Simulation summary

With harmonic transition-state theory on rev-vdW-DF2, we obtain for the reaction Ir(hfac)(CO)2* → Ir(CF3C(O)CC(CF3)O)(CO)2* + H* on Ir(100) (hfac: hexafluoroacetylacetonate) (remark: this method missed its lab check on barriers; it probably has a faster way to split) a log10(kf/s⁻¹) at 200 °C of 7.8, a log10(kf/s⁻¹) at 300 °C of 8.7, a log10(kf/s⁻¹) at 400 °C of 9.3, a common logarithm of the rate constant of the back reaction in s⁻¹ per site, at 300 °C and unit coverages of 4.0 and a common logarithm of the reaction probability per molecule striking the surface from the gas at 300 °C of 0.0.

Calculations on the reaction Ni(CH3C(O)CHC(CH2)O)(acac)* → Ni(acac)* + CH3C(O)CHC(CH2)O* on Al-terminated NiAl(100) (acac: acetylacetonate) with harmonic transition-state theory on RPBE//rev-vdW-DF2 (remark: the barrier may be far too high, as the path may not begin at the reactant's lowest pose) yield a log10(kf/s⁻¹) at 200 °C of 7.9, a log10(kf/s⁻¹) at 300 °C of 9.0, a log10(kf/s⁻¹) at 400 °C of 9.7 and a common logarithm of the rate constant of the back reaction in s⁻¹ per site, at 300 °C and unit coverages of -1.1.

Calculations on CH3CH2I* → C2H5* + I* on Mo(110) precovered with 3.6 PF3/nm² (1.12 nm² cell) with harmonic transition-state theory on RPBE//rev-vdW-DF2 (remark: further bonds break past the saddle) yield a log10(kf/s⁻¹) at 200 °C of 11.2, a log10(kf/s⁻¹) at 300 °C of 11.4, a log10(kf/s⁻¹) at 400 °C of 11.6 and a common logarithm of the rate constant of the back reaction in s⁻¹ per site, at 300 °C and unit coverages of -4.3.

With harmonic transition-state theory on RPBE//rev-vdW-DF2, we obtain for CH3CH2OH* → CH2CH2OH* + H* on Ru(0001) precovered with 4.9 C2H5/nm² (1.02 nm² cell) (remark: the layer has a lower arrangement that the search missed; the search may have missed a lower arrangement of the layer; the reactant is unbound in this method, so this means little) a log10(kf/s⁻¹) at 200 °C of -2.3, a log10(kf/s⁻¹) at 300 °C of 0.2 and a log10(kf/s⁻¹) at 400 °C of 2.0.

With harmonic transition-state theory on RPBE//rev-vdW-DF2, we obtain for H transfer to the surface (SiH2I2* → SiHI2* + H*) on the Si-terminated CoSi2(111) slab with a preadsorbed Co layer of 5.4 atoms nm⁻² (1.12 nm² cell) (remark: an adsorbed state may be short-lived; it may split as it lands; no saddle was found on the path) a log10(kf/s⁻¹) at 200 °C of 13.0, a log10(kf/s⁻¹) at 300 °C of 13.1 and a log10(kf/s⁻¹) at 400 °C of 13.1.

Calculations on the reaction Cu(Me-amd)* → Cu(CH3NC(CH3)NCH2)* + H* on Al-terminated θ-CuAl2(001) precovered with 21.9 Cu per nm² (1.46 nm² cell, Me-amd: N,N'-dimethylacetamidinate) with harmonic transition-state theory on rev-vdW-DF2 (remark: this method missed its lab check on clean surfaces' barriers; the surface itself rearranges; the layer rearranges into a lower form than its reference; an adsorbed state may be short-lived; the layer has a lower arrangement that the search missed; counts from the reactant's rearranged layer; the top may be too high, as its layer is in a higher form than the reactant's; the layer is metastable; may be too fast, as any rise to the separated fragments isn't counted) yield a log10(kf/s⁻¹) at 200 °C of -0.9, a log10(kf/s⁻¹) at 300 °C of 1.4 and a log10(kf/s⁻¹) at 400 °C of 3.1.

Calculations on the decomposition of HCOOH* to HCOO* + H* over Rh(211) in the presence of coadsorbed cyclopentadienyl (Cp) at 1.7 nm⁻² (1.78 nm² cell) with harmonic transition-state theory on RPBE//rev-vdW-DF2 (remark: the search may have missed a lower arrangement of the layer) yield a log10(kf/s⁻¹) at 200 °C of 11.0, a log10(kf/s⁻¹) at 300 °C of 11.3, a log10(kf/s⁻¹) at 400 °C of 11.6 and a common logarithm of the rate constant of the back reaction in s⁻¹ per site, at 300 °C and unit coverages of 1.9.

With harmonic transition-state theory on optB88-vdW//rev-vdW-DF2, we obtain for SiH3OCH3(ads) → SiH2OCH3(ads) + H(ads) on HfSi(210) (Si termination, b < c < a setting) (remark: the same calculation in rev-vdW-DF2 missed its lab check on barriers) a log10(kf/s⁻¹) at 200 °C of 12.3, a log10(kf/s⁻¹) at 300 °C of 12.5, a log10(kf/s⁻¹) at 400 °C of 12.6, a common logarithm of the rate constant of the back reaction in s⁻¹ per site, at 300 °C and unit coverages of 12.5 and a common logarithm of the reaction probability per molecule striking the surface from the gas at 300 °C of 0.0.